Relaxed structures from a DFT study of Cl at the Σ5 (310)[001] symmetric tilt grain boundary in bcc W

They can include metastable forms and reference structures, such as a clean host or a free molecule. Learned potentials proposed many of the starting structures, and made any amorphous part.

A periodic cell (ClW129), relaxed in r2SCAN with the first 15 atoms held:
130
Lattice="7.9225 5.0106 0 -7.9225 5.0106 0 0 0 26.6772" pbc="T T T"
W -6.338 4.475 0
W -3.169 4.475 0
W 0 4.475 0
W 3.169 4.476 0
W 6.338 4.475 0
W 0.373 1.506 1.23
W -4.381 6.518 1.23
W -1.212 6.517 1.23
W 1.957 6.517 1.23
W 5.126 6.517 1.23
W -0.372 1.506 25.447
W -5.125 6.518 25.447
W -1.957 6.517 25.447
W 1.212 6.517 25.447
W 4.381 6.517 25.447
W -4.464 3.513 2.146
W -1.294 3.514 2.146
W 1.875 3.513 2.148
W 5.044 3.514 2.146
W 0.29 8.524 2.15
W -6.046 5.498 3.161
W -2.876 5.5 3.162
W 0.294 5.499 3.162
W 3.462 5.499 3.163
W 6.631 5.499 3.163
W -2.882 2.509 4.176
W 0.286 2.51 4.175
W 3.455 2.509 4.173
W -1.296 7.52 4.174
W 1.873 7.521 4.175
W -4.473 4.506 5.162
W -1.306 4.506 5.163
W 1.861 4.51 5.165
W 5.034 4.508 5.161
W 0.281 9.518 5.167
W -1.311 1.498 6.163
W 1.857 1.497 6.153
W -2.893 6.507 6.161
W 0.278 6.509 6.158
W 3.448 6.508 6.163
W -2.897 3.503 7.174
W 0.27 3.502 7.172
W 3.441 3.501 7.158
W -1.312 8.515 7.165
W 1.854 8.511 7.173
W 0.253 0.49 8.179
W -4.496 5.5 8.154
W -1.318 5.505 8.162
W 1.856 5.503 8.177
W 5.021 5.505 8.18
W 1.837 2.491 9.139
W -2.906 7.532 9.131
W -1.325 2.49 9.165
W 0.263 7.5 9.162
W 3.439 7.505 9.163
W -6.093 4.505 10.16
W -2.905 4.512 10.17
W 0.252 4.517 10.164
W 3.43 4.512 10.159
W 6.579 4.506 10.199
W -4.557 6.495 11.092
W 0.238 1.48 11.192
W -1.333 6.531 11.16
W 1.837 6.499 11.182
W 4.994 6.474 11.22
W -4.458 3.506 12.086
W -1.266 3.502 12.089
W 1.839 3.532 12.056
W 0.35 8.523 12.117
Cl -3.002 7.652 12.441
W -6.319 5.56 13.332
W -3.195 5.485 13.421
W -0.017 5.543 13.354
W 6.323 5.515 13.377
W 3.132 5.584 13.373
W -5.077 3.503 14.581
W -1.89 3.479 14.582
W 1.274 3.491 14.559
W 4.543 3.531 14.579
W -0.292 8.528 14.61
W -0.26 1.492 15.474
W -4.992 6.527 15.48
W -1.804 6.492 15.527
W 1.329 6.502 15.487
W 4.496 6.51 15.497
W -6.594 4.529 16.516
W -3.427 4.516 16.509
W -0.252 4.511 16.508
W 2.918 4.516 16.489
W 6.073 4.518 16.521
W -1.849 2.492 17.521
W 1.324 2.5 17.519
W -3.43 7.512 17.516
W -0.258 7.508 17.533
W 2.905 7.507 17.519
W -0.263 0.504 18.51
W -5.019 5.513 18.504
W -1.854 5.505 18.511
W 1.316 5.511 18.507
W 4.484 5.511 18.509
W -3.443 3.508 19.507
W -0.272 3.508 19.504
W 2.895 3.51 19.501
W -1.859 8.518 19.508
W 1.313 8.52 19.508
W -1.863 1.501 20.52
W 1.306 1.501 20.519
W -3.446 6.512 20.516
W -0.277 6.511 20.521
W 2.89 6.511 20.519
W -5.036 4.511 21.514
W -1.867 4.509 21.515
W 1.303 4.509 21.514
W 4.471 4.51 21.515
W -0.282 9.521 21.515
W -3.46 2.511 22.505
W -0.29 2.511 22.504
W 2.879 2.512 22.504
W -1.875 7.522 22.505
W 1.294 7.521 22.503
W -6.632 5.5 23.515
W -3.463 5.5 23.515
W -0.295 5.5 23.516
W 2.875 5.5 23.516
W 6.044 5.5 23.515
W -5.046 3.514 24.532
W -1.877 3.514 24.532
W 1.293 3.514 24.531
W 4.462 3.514 24.532
W -0.292 8.524 24.532

A periodic cell (ClW130), relaxed in r2SCAN with the first 15 atoms held:
131
Lattice="7.9225 5.0106 0 -7.9225 5.0106 0 0 0 26.6772" pbc="T T T"
W -6.338 4.475 0
W -3.169 4.475 0
W 0 4.475 0
W 3.169 4.476 0
W 6.338 4.475 0
W 0.373 1.506 1.23
W -4.381 6.518 1.23
W -1.212 6.517 1.23
W 1.957 6.517 1.23
W 5.126 6.517 1.23
W -0.372 1.506 25.447
W -5.125 6.518 25.447
W -1.957 6.517 25.447
W 1.212 6.517 25.447
W 4.381 6.517 25.447
W -4.455 3.511 2.137
W -1.286 3.512 2.138
W 1.883 3.512 2.136
W 5.052 3.511 2.137
W 0.299 8.522 2.138
W -6.029 5.499 3.151
W -2.861 5.499 3.151
W 0.308 5.497 3.151
W 3.478 5.497 3.152
W 6.646 5.497 3.152
W -2.86 2.51 4.159
W 0.309 2.509 4.161
W 3.478 2.511 4.16
W -1.275 7.52 4.159
W 1.894 7.521 4.161
W -4.448 4.506 5.143
W -1.278 4.508 5.145
W 1.89 4.509 5.143
W 5.06 4.509 5.144
W 0.307 9.516 5.143
W -1.274 1.501 6.138
W 1.894 1.5 6.137
W -2.859 6.51 6.139
W 0.311 6.508 6.137
W 3.48 6.51 6.14
W -2.857 3.5 7.147
W 0.31 3.506 7.147
W 3.479 3.506 7.147
W -1.268 8.521 7.144
W 1.899 8.516 7.153
W 0.312 0.495 8.133
W -4.443 5.499 8.127
W -1.276 5.506 8.137
W 1.895 5.509 8.14
W 5.064 5.506 8.143
W -1.271 2.489 9.13
W 1.892 2.499 9.123
W -2.855 7.504 9.119
W 0.311 7.502 9.124
W 3.482 7.505 9.132
W -2.839 4.495 10.136
W 0.308 4.52 10.139
W 3.479 4.526 10.139
W 6.644 4.511 10.146
W -6.025 4.508 10.159
W -4.434 6.462 11.023
W 0.285 1.474 11.132
W -1.27 6.512 11.135
W 1.899 6.509 11.159
W 5.056 6.518 11.167
W -4.369 3.499 12.098
W -1.188 3.482 12.106
W 1.886 3.555 12.055
W 5.156 3.56 12.062
W 0.358 8.496 12.079
W -2.854 5.509 13.194
W 0.051 5.59 13.313
W 3.169 5.569 13.337
Cl -4.754 6.945 13.338
W 6.287 5.592 13.363
W -6.652 5.508 13.484
W -5.139 3.498 14.578
W -1.945 3.484 14.598
W 1.181 3.56 14.617
W 4.451 3.556 14.622
W -0.4 8.492 14.57
W -0.316 1.501 15.541
W -1.873 6.484 15.543
W 1.279 6.518 15.51
W 4.436 6.509 15.518
W -5.076 6.463 15.653
W -6.668 4.496 16.541
W -3.483 4.508 16.518
W -0.307 4.511 16.53
W 2.856 4.525 16.538
W 6.029 4.52 16.538
W -0.315 7.499 17.547
W 2.855 7.504 17.545
W -1.896 2.491 17.554
W 1.27 2.494 17.559
W -3.478 7.51 17.553
W -0.311 0.495 18.539
W -5.066 5.498 18.55
W -1.898 5.506 18.543
W 1.272 5.506 18.534
W 4.441 5.508 18.537
W -3.484 3.506 19.523
W -0.317 3.51 19.532
W 2.858 3.506 19.53
W -1.895 8.518 19.53
W 1.271 8.511 19.529
W -1.895 1.498 20.54
W 1.274 1.499 20.538
W -3.479 6.51 20.539
W -0.311 6.51 20.539
W 2.858 6.51 20.537
W -5.061 4.506 21.534
W -1.894 4.506 21.534
W 1.275 4.509 21.533
W 4.445 4.508 21.534
W -0.308 9.518 21.532
W -3.481 2.51 22.516
W -0.312 2.509 22.519
W 2.857 2.51 22.518
W -1.896 7.519 22.517
W 1.273 7.52 22.519
W -6.647 5.499 23.526
W -3.478 5.499 23.526
W -0.309 5.497 23.526
W 2.86 5.499 23.524
W 6.029 5.497 23.527
W -5.054 3.512 24.541
W -1.885 3.512 24.541
W 1.284 3.512 24.541
W 4.453 3.512 24.541
W -0.301 8.522 24.54

A periodic cell (ClW130), relaxed in r2SCAN with the first 15 atoms held:
131
Lattice="7.9225 5.0106 0 -7.9225 5.0106 0 0 0 26.6772" pbc="T T T"
W -6.338 4.475 0
W -3.169 4.475 0
W 0 4.475 0
W 3.169 4.476 0
W 6.338 4.475 0
W 0.373 1.506 1.23
W -4.381 6.518 1.23
W -1.212 6.517 1.23
W 1.957 6.517 1.23
W 5.126 6.517 1.23
W -0.372 1.506 25.447
W -5.125 6.518 25.447
W -1.957 6.517 25.447
W 1.212 6.517 25.447
W 4.381 6.517 25.447
W -4.444 3.51 2.136
W -1.275 3.51 2.137
W 1.894 3.511 2.134
W 5.063 3.51 2.134
W 0.309 8.521 2.135
W -6.012 5.498 3.146
W -2.844 5.497 3.148
W 0.326 5.496 3.148
W 3.495 5.497 3.149
W 6.663 5.496 3.149
W -2.833 2.508 4.157
W 0.334 2.509 4.157
W 3.503 2.508 4.159
W -1.249 7.519 4.156
W 1.92 7.521 4.155
W -4.412 4.505 5.138
W -1.245 4.507 5.14
W 1.922 4.508 5.139
W 5.091 4.507 5.138
W 0.339 9.517 5.139
W -1.234 1.5 6.133
W 1.935 1.498 6.13
W -2.819 6.51 6.131
W 0.35 6.507 6.131
W 3.518 6.507 6.136
W -2.808 3.502 7.143
W 0.359 3.504 7.144
W 3.522 3.503 7.143
W -1.226 8.519 7.133
W 1.948 8.514 7.14
W 0.36 0.488 8.126
W -4.387 5.497 8.122
W -1.213 5.508 8.129
W 1.949 5.505 8.137
W 5.111 5.502 8.136
W -1.21 2.497 9.119
W 1.955 2.487 9.117
W -2.808 7.508 9.111
W 0.39 7.508 9.101
W 3.547 7.502 9.125
W -5.946 4.494 10.122
W -2.751 4.507 10.136
W 0.385 4.499 10.149
W 3.515 4.526 10.132
W 6.702 4.508 10.124
W 0.345 1.455 11.106
W -4.377 6.505 11.055
W 5.114 6.494 11.135
W -1.134 6.561 11.063
W 1.963 6.521 11.165
W -4.229 3.448 12.081
W -1.101 3.451 12.137
W 1.989 3.463 12.104
W 5.109 3.527 12.07
W 0.429 8.571 12.064
W -2.506 5.861 13.07
Cl -4.759 5.432 13.336
W 3.169 5.534 13.339
W 0.179 5.58 13.283
W 6.157 5.58 13.392
W 0.914 0.858 13.607
W -0.487 8.459 14.539
W -5.283 3.447 14.594
W 1.226 3.528 14.607
W 4.347 3.462 14.572
W -2.016 3.557 14.613
W 1.222 6.493 15.542
W 4.371 6.52 15.511
W -0.454 1.549 15.616
W -5.132 6.503 15.62
W -1.931 6.464 15.569
W -6.758 4.507 16.542
W 2.821 4.525 16.545
W 5.951 4.498 16.528
W -3.563 4.493 16.554
W -0.366 4.507 16.553
W -1.975 2.496 17.577
W 1.224 2.497 17.565
W -3.541 7.497 17.559
W -0.377 7.507 17.558
W 2.789 7.502 17.552
W -0.373 0.496 18.548
W 1.224 5.502 18.541
W 4.386 5.504 18.539
W -5.122 5.495 18.554
W -1.948 5.497 18.551
W -3.534 3.503 19.537
W -0.36 3.507 19.544
W 2.814 3.502 19.534
W -1.946 8.514 19.533
W 1.222 8.512 19.535
W -1.936 1.495 20.546
W 1.233 1.499 20.545
W -3.522 6.508 20.546
W -0.352 6.509 20.543
W 2.818 6.507 20.541
W -5.097 4.504 21.538
W -1.925 4.505 21.539
W 1.245 4.507 21.539
W 4.413 4.508 21.537
W -0.342 9.517 21.538
W -3.508 2.51 22.522
W -0.338 2.508 22.521
W 2.832 2.508 22.518
W -1.921 7.519 22.52
W 1.246 7.519 22.52
W -6.664 5.498 23.529
W -3.496 5.498 23.53
W -0.327 5.497 23.528
W 2.841 5.497 23.527
W 6.011 5.497 23.529
W -5.066 3.511 24.543
W -1.896 3.511 24.544
W 1.273 3.511 24.543
W 4.442 3.511 24.542
W -0.312 8.522 24.54

A periodic cell (ClW129), relaxed in r2SCAN with the first 15 atoms held:
130
Lattice="7.9225 5.0106 0 -7.9225 5.0106 0 0 0 26.6772" pbc="T T T"
W -6.338 4.475 0
W -3.169 4.475 0
W 0 4.475 0
W 3.169 4.476 0
W 6.338 4.475 0
W 0.373 1.506 1.23
W -4.381 6.518 1.23
W -1.212 6.517 1.23
W 1.957 6.517 1.23
W 5.126 6.517 1.23
W -0.372 1.506 25.447
W -5.125 6.518 25.447
W -1.957 6.517 25.447
W 1.212 6.517 25.447
W 4.381 6.517 25.447
W -4.449 3.511 2.146
W -1.28 3.511 2.147
W 1.889 3.511 2.148
W 5.058 3.511 2.146
W 0.305 8.521 2.147
W -6.023 5.496 3.164
W -2.854 5.497 3.16
W 0.315 5.496 3.163
W 3.484 5.496 3.162
W 6.654 5.496 3.161
W -2.848 2.507 4.174
W 0.322 2.505 4.174
W 3.489 2.506 4.175
W -1.264 7.518 4.175
W 1.906 7.516 4.174
W -4.433 4.502 5.162
W -1.262 4.503 5.162
W 1.906 4.505 5.164
W 5.074 4.504 5.161
W 0.321 9.515 5.163
W -1.255 1.491 6.157
W 1.912 1.496 6.164
W -2.841 6.505 6.156
W 0.33 6.506 6.161
W 3.496 6.504 6.159
W -2.836 3.497 7.171
W 0.335 3.496 7.167
W 3.5 3.498 7.173
W -1.256 8.51 7.172
W 1.918 8.511 7.167
W 0.341 0.484 8.174
W -4.419 5.494 8.162
W -1.247 5.495 8.155
W 1.914 5.498 8.172
W 5.082 5.501 8.164
W -1.238 2.48 9.143
W 1.941 2.479 9.181
W -2.839 7.494 9.155
W 0.336 7.5 9.162
W 3.503 7.5 9.158
W -2.814 4.489 10.149
W -5.988 4.504 10.182
W 0.358 4.495 10.165
W 3.501 4.521 10.17
W 6.669 4.518 10.155
W -1.257 6.493 11.111
W 0.321 1.475 11.189
W -4.397 6.46 11.189
W 1.918 6.513 11.205
W 5.071 6.512 11.186
W -1.133 3.411 12.088
W -4.332 3.536 12.127
W 2.03 3.456 12.127
W 5.137 3.565 12.065
W 0.357 8.512 12.118
W -6.348 5.512 13.335
W 0.128 5.546 13.282
W 3.175 5.558 13.333
W 6.336 5.539 13.357
Cl -2.375 5.716 13.361
W -2.07 3.569 14.547
W -5.176 3.478 14.562
W 1.198 3.503 14.566
W 4.346 3.533 14.56
W -0.411 8.502 14.573
W -0.345 1.507 15.473
W -5.105 6.505 15.516
W 1.253 6.496 15.495
W 4.436 6.521 15.481
W -1.958 6.486 15.561
W -6.689 4.521 16.504
W -3.554 4.509 16.534
W -0.35 4.519 16.489
W 2.84 4.522 16.5
W 5.999 4.524 16.503
W -1.919 2.502 17.509
W 1.25 2.5 17.508
W -3.506 7.512 17.529
W -0.335 7.514 17.525
W 2.828 7.502 17.531
W -0.334 0.502 18.503
W -5.091 5.508 18.521
W -1.919 5.508 18.518
W 1.246 5.506 18.507
W 4.421 5.512 18.509
W -3.502 3.507 19.508
W -0.334 3.51 19.501
W 2.835 3.511 19.504
W -1.919 8.521 19.505
W 1.25 8.52 19.509
W -1.913 1.503 20.514
W 1.254 1.505 20.517
W -3.497 6.514 20.522
W -0.329 6.513 20.518
W 2.839 6.511 20.519
W -5.076 4.51 21.516
W -1.906 4.509 21.514
W 1.262 4.511 21.513
W 4.43 4.512 21.515
W -0.323 9.523 21.514
W -3.492 2.512 22.504
W -0.324 2.511 22.502
W 2.846 2.513 22.503
W -1.907 7.523 22.502
W 1.261 7.521 22.503
W -6.654 5.501 23.514
W -3.485 5.501 23.516
W -0.316 5.5 23.515
W 2.853 5.501 23.515
W 6.021 5.502 23.514
W -5.06 3.514 24.531
W -1.891 3.514 24.531
W 1.277 3.514 24.531
W 4.447 3.514 24.532
W -0.307 8.524 24.53

A periodic cell (ClW129), relaxed in r2SCAN with the first 15 atoms held:
130
Lattice="7.9225 5.0106 0 -7.9225 5.0106 0 0 0 26.6772" pbc="T T T"
W -6.338 4.475 0
W -3.169 4.475 0
W 0 4.475 0
W 3.169 4.476 0
W 6.338 4.475 0
W 0.373 1.506 1.23
W -4.381 6.518 1.23
W -1.212 6.517 1.23
W 1.957 6.517 1.23
W 5.126 6.517 1.23
W -0.372 1.506 25.447
W -5.125 6.518 25.447
W -1.957 6.517 25.447
W 1.212 6.517 25.447
W 4.381 6.517 25.447
W -4.452 3.511 2.149
W 1.886 3.512 2.147
W 5.055 3.512 2.148
W 0.301 8.523 2.147
W -1.284 3.512 2.151
W -6.029 5.499 3.166
W -2.861 5.497 3.161
W 0.31 5.497 3.163
W 3.48 5.499 3.165
W 6.647 5.497 3.163
W -2.859 2.509 4.18
W 0.311 2.508 4.174
W 3.478 2.51 4.18
W -1.274 7.519 4.174
W 1.895 7.521 4.178
W -4.447 4.504 5.164
W -1.279 4.507 5.17
W 1.892 4.507 5.162
W 5.063 4.506 5.166
W 0.308 9.515 5.168
W -1.273 1.497 6.156
W 1.9 1.495 6.164
W -2.857 6.504 6.151
W 0.314 6.506 6.155
W 3.477 6.504 6.168
W -2.859 3.506 7.179
W 0.313 3.502 7.164
W 3.485 3.502 7.179
W -1.272 8.511 7.172
W 1.895 8.511 7.18
W 0.307 0.497 8.164
W -4.439 5.498 8.17
W -1.267 5.517 8.176
W 1.89 5.504 8.172
W 5.063 5.516 8.167
W -2.884 7.515 9.134
W -1.274 2.492 9.156
W 1.884 2.498 9.156
W 0.306 7.494 9.173
W 3.495 7.51 9.17
W 6.658 4.504 10.144
W -6.027 4.497 10.163
W -2.799 4.52 10.194
W 0.327 4.492 10.171
W 3.488 4.507 10.175
W -4.524 6.49 11.149
W 0.307 1.462 11.175
W 1.875 6.497 11.176
W 5.034 6.474 11.189
Cl -1.741 6.341 11.812
W -1.149 3.366 12.109
W -4.377 3.499 12.101
W 1.967 3.497 12.112
W 5.148 3.461 12.101
W 0.394 8.522 12.097
W 3.168 5.548 13.341
W 6.313 5.529 13.32
W 0.027 5.57 13.333
W -6.37 5.516 13.353
W -3.304 5.519 13.47
W 4.377 3.513 14.55
W -5.138 3.473 14.566
W -1.951 3.51 14.574
W 1.209 3.518 14.568
W -0.375 8.5 14.559
W -0.303 1.497 15.473
W -5.061 6.506 15.49
W -1.893 6.514 15.516
W 1.27 6.491 15.483
W 4.45 6.506 15.483
W -6.651 4.512 16.503
W -3.483 4.514 16.51
W -0.316 4.52 16.505
W 2.857 4.515 16.502
W 6.026 4.522 16.497
W -1.898 2.497 17.513
W 1.268 2.497 17.516
W -3.483 7.509 17.514
W -0.312 7.512 17.516
W 2.858 7.507 17.517
W -0.312 0.499 18.501
W -5.068 5.511 18.504
W -1.897 5.508 18.509
W 1.274 5.51 18.503
W 4.443 5.508 18.502
W -3.481 3.506 19.502
W -0.313 3.507 19.5
W 2.857 3.509 19.503
W -1.896 8.519 19.501
W 1.272 8.518 19.501
W -1.896 1.501 20.514
W 1.272 1.5 20.516
W -3.481 6.512 20.514
W -0.311 6.512 20.516
W 2.858 6.511 20.515
W -5.063 4.509 21.512
W -1.894 4.509 21.513
W 1.275 4.508 21.511
W 4.444 4.509 21.512
W -0.31 9.52 21.511
W -3.481 2.51 22.501
W -0.312 2.51 22.501
W 2.858 2.51 22.502
W -1.896 7.521 22.501
W 1.273 7.52 22.5
W -6.646 5.499 23.514
W -3.477 5.5 23.514
W -0.308 5.5 23.514
W 2.86 5.5 23.514
W 6.03 5.501 23.513
W -5.055 3.513 24.53
W -1.887 3.513 24.532
W 1.282 3.513 24.53
W 4.452 3.513 24.53
W -0.302 8.524 24.529

A periodic cell (ClW130), relaxed in r2SCAN with the first 15 atoms held:
131
Lattice="7.9225 5.0106 0 -7.9225 5.0106 0 0 0 26.6772" pbc="T T T"
W -6.338 4.475 0
W -3.169 4.475 0
W 0 4.475 0
W 3.169 4.476 0
W 6.338 4.475 0
W 0.373 1.506 1.23
W -4.381 6.518 1.23
W -1.212 6.517 1.23
W 1.957 6.517 1.23
W 5.126 6.517 1.23
W -0.372 1.506 25.447
W -5.125 6.518 25.447
W -1.957 6.517 25.447
W 1.212 6.517 25.447
W 4.381 6.517 25.447
W -4.449 3.5 2.135
W -1.282 3.502 2.14
W 1.888 3.501 2.134
W 5.057 3.499 2.132
W 0.304 8.511 2.135
W -6.024 5.479 3.147
W -2.857 5.478 3.15
W 0.312 5.478 3.148
W 3.482 5.48 3.15
W 6.652 5.477 3.145
W -2.853 2.482 4.159
W 0.315 2.484 4.158
W 3.485 2.481 4.158
W -1.27 7.49 4.158
W 1.901 7.49 4.158
W -4.44 4.47 5.14
W -1.273 4.475 5.149
W 1.897 4.472 5.141
W 5.066 4.47 5.134
W 0.312 9.481 5.138
W -1.269 1.46 6.126
W 1.907 1.456 6.131
W -2.849 6.464 6.141
W 0.316 6.464 6.136
W 3.487 6.466 6.146
W -2.849 3.45 7.148
W 0.32 3.459 7.144
W 3.488 3.453 7.14
W -1.263 8.456 7.135
W 1.909 8.456 7.136
W 0.319 0.438 8.105
W -4.423 5.441 8.133
W 5.068 5.44 8.108
W 1.901 5.451 8.136
W -1.273 5.442 8.163
W -1.243 2.443 9.115
W 1.911 2.441 9.114
W -2.857 7.435 9.132
W 0.31 7.422 9.12
W 3.506 7.444 9.164
W -6.024 4.413 10.017
W 3.472 4.438 10.132
W 6.658 4.413 10.098
W -2.817 4.42 10.187
W 0.348 4.467 10.153
W 5.131 6.335 11.036
W 0.299 1.396 11.064
W -4.459 6.459 11.104
W -1.294 6.44 11.178
W 1.883 6.435 11.152
W 0.254 8.518 12.024
W 1.948 3.394 12.126
W 5.098 3.477 12.099
W -1.027 3.413 12.171
Cl -5.343 4.472 12.319
W -3.66 2.898 12.746
W -2.988 5.704 13.318
W 3.098 5.517 13.375
W 0.019 5.593 13.354
W 6.224 5.612 13.38
W 1.113 0.904 13.591
W 4.4 3.535 14.592
W -1.895 3.615 14.644
W 1.232 3.581 14.619
W -0.395 8.575 14.578
W -5.154 3.636 14.693
W -1.879 6.562 15.534
W 1.281 6.592 15.508
W 4.432 6.586 15.511
W -0.369 1.595 15.6
W -5.073 6.594 15.553
W -6.688 4.594 16.55
W -3.492 4.59 16.543
W 2.862 4.597 16.54
W 6.004 4.575 16.532
W -0.303 4.593 16.572
W -3.488 7.563 17.549
W 2.848 7.571 17.547
W -1.919 2.565 17.566
W 1.269 2.562 17.564
W -0.32 7.572 17.553
W -0.331 0.557 18.548
W -5.076 5.565 18.547
W -1.897 5.566 18.55
W 1.272 5.567 18.532
W 4.43 5.562 18.535
W -3.493 3.559 19.529
W -0.319 3.558 19.544
W 2.854 3.557 19.534
W -1.904 8.566 19.531
W 1.264 8.566 19.532
W -1.902 1.542 20.545
W 1.268 1.543 20.543
W -3.486 6.554 20.543
W -0.317 6.555 20.542
W 2.854 6.554 20.539
W -5.069 4.542 21.536
W -1.898 4.542 21.538
W 1.274 4.545 21.533
W 4.442 4.545 21.533
W -0.313 9.554 21.535
W -3.485 2.54 22.52
W -0.314 2.538 22.522
W 2.854 2.538 22.519
W -1.899 7.548 22.519
W 1.27 7.55 22.521
W -6.65 5.519 23.527
W -3.48 5.519 23.526
W -0.31 5.517 23.525
W 2.858 5.518 23.525
W 6.027 5.517 23.527
W -5.053 3.523 24.54
W -1.885 3.522 24.543
W 1.285 3.524 24.541
W 4.454 3.523 24.541
W -0.3 8.534 24.54

A periodic cell (ClW129), relaxed in r2SCAN with the first 15 atoms held:
130
Lattice="7.9225 5.0106 0 -7.9225 5.0106 0 0 0 26.6772" pbc="T T T"
W -6.338 4.475 0
W -3.169 4.475 0
W 0 4.475 0
W 3.169 4.476 0
W 6.338 4.475 0
W 0.373 1.506 1.23
W -4.381 6.518 1.23
W -1.212 6.517 1.23
W 1.957 6.517 1.23
W 5.126 6.517 1.23
W -0.372 1.506 25.447
W -5.125 6.518 25.447
W -1.957 6.517 25.447
W 1.212 6.517 25.447
W 4.381 6.517 25.447
W -4.456 3.515 2.148
W -1.288 3.512 2.147
W 1.88 3.515 2.15
W 5.049 3.512 2.147
W 0.297 8.523 2.147
W -6.035 5.501 3.168
W -2.867 5.497 3.162
W 0.304 5.498 3.163
W 3.473 5.501 3.168
W 6.641 5.498 3.161
W -2.865 2.507 4.178
W 0.3 2.508 4.178
W 3.472 2.509 4.172
W -1.281 7.521 4.181
W 1.887 7.519 4.172
W -4.459 4.504 5.168
W -1.287 4.509 5.159
W 1.886 4.505 5.169
W 5.052 4.504 5.157
W 0.297 9.515 5.159
W -1.284 1.494 6.161
W 1.879 1.496 6.169
W -2.871 6.512 6.153
W 0.3 6.511 6.156
W 3.472 6.507 6.168
W -2.869 3.516 7.163
W 0.295 3.516 7.166
W 3.469 3.504 7.174
W -1.29 8.52 7.188
W 1.879 8.512 7.173
W 0.315 0.503 8.156
W -4.437 5.517 8.166
W -1.287 5.508 8.174
W 1.859 5.52 8.173
W 5.036 5.511 8.16
W -1.294 2.5 9.129
W 1.872 2.491 9.153
W -2.879 7.492 9.166
W 0.299 7.494 9.174
W 3.483 7.492 9.157
W -5.989 4.509 10.127
W 3.431 4.511 10.144
W -2.875 4.499 10.176
W 0.302 4.496 10.177
Cl 6.733 4.603 10.716
W 0.29 1.465 11.154
W -1.308 6.435 11.173
W -4.464 6.507 11.19
W 1.854 6.5 11.196
W 5.019 6.5 11.182
W -4.398 3.488 12.102
W -1.226 3.473 12.103
W 1.944 3.487 12.114
W 5.095 3.497 12.056
W 0.359 8.522 12.106
W -6.341 5.548 13.347
W -3.17 5.544 13.336
W 0.004 5.526 13.336
W 3.171 5.541 13.327
W 6.309 5.585 13.448
W 4.403 3.483 14.533
W -5.102 3.503 14.573
W -1.94 3.513 14.573
W 1.228 3.497 14.576
W -0.34 8.499 14.573
W -0.286 1.493 15.503
W -5.039 6.506 15.487
W -1.87 6.503 15.487
W 1.299 6.504 15.48
W 4.471 6.5 15.483
W -6.63 4.518 16.506
W -3.463 4.517 16.506
W -0.292 4.521 16.507
W 2.88 4.516 16.499
W 6.043 4.512 16.508
W -1.882 2.497 17.519
W 1.292 2.498 17.523
W -3.464 7.508 17.51
W -0.295 7.507 17.515
W 2.875 7.506 17.517
W -0.295 0.496 18.507
W -5.048 5.509 18.506
W -1.879 5.507 18.505
W 1.291 5.509 18.502
W 4.458 5.507 18.502
W -3.468 3.507 19.503
W -0.298 3.508 19.504
W 2.872 3.507 19.502
W -1.883 8.516 19.503
W 1.287 8.516 19.502
W -1.885 1.5 20.516
W 1.285 1.5 20.517
W -3.469 6.511 20.514
W -0.3 6.511 20.516
W 2.869 6.51 20.516
W -5.053 4.509 21.512
W -1.884 4.509 21.513
W 1.285 4.509 21.511
W 4.454 4.509 21.512
W -0.3 9.52 21.512
W -3.473 2.51 22.502
W -0.304 2.51 22.502
W 2.865 2.51 22.502
W -1.889 7.521 22.502
W 1.281 7.521 22.501
W -6.641 5.5 23.515
W -3.473 5.5 23.514
W -0.304 5.5 23.514
W 2.866 5.499 23.514
W 6.035 5.5 23.514
W -5.052 3.514 24.53
W -1.883 3.513 24.531
W 1.286 3.514 24.529
W 4.455 3.513 24.53
W -0.299 8.524 24.53
